indium(II) telluride in I4/mcm | DFT (LDA) (remark: without LO-TO splitting) | highest zone-center phonon frequency 188 cm-1